Simulation summary

## orthorhombic ZnGeN2 in Pna21, temperature: 300
DFT (r2SCAN) results
lattice thermal conductivity in its best direction at 300 K by the Boltzmann equation in r2SCAN: 66.59 W/(m K)
mean lattice thermal conductivity with one isotope of each element at 300 K by the Boltzmann equation in r2SCAN: 68.76 W/(m K)
share of the heat-carrying phonons' scattering that is by four-phonon collisions at 300 K by the Boltzmann equation in r2SCAN: 3.7 %
free path beyond which half of the heat is carried at 300 K by the Boltzmann equation in r2SCAN: 454.4 nm
lattice thermal conductivity along a at 300 K by the Boltzmann equation in r2SCAN: 61.69 W/(m K)
lattice thermal conductivity along b at 300 K by the Boltzmann equation in r2SCAN: 62.94 W/(m K)

## Cs4HfSe4 in P-43n, temperature: 300
r²SCAN+rVV10 results
lattice thermal conductivity in its best direction at 300 K by the Boltzmann equation in r2SCAN: 0.32 W/(m K)
mean lattice thermal conductivity with one isotope of each element at 300 K by the Boltzmann equation in r2SCAN: 0.32 W/(m K)
share of the heat-carrying phonons' scattering that is by four-phonon collisions at 300 K by the Boltzmann equation in r2SCAN: 11.0 %
free path beyond which half of the heat is carried at 300 K by the Boltzmann equation in r2SCAN: 13.9 nm
lattice thermal conductivity along a at 300 K by the Boltzmann equation in r2SCAN: 0.32 W/(m K)
lattice thermal conductivity along b at 300 K by the Boltzmann equation in r2SCAN: 0.32 W/(m K)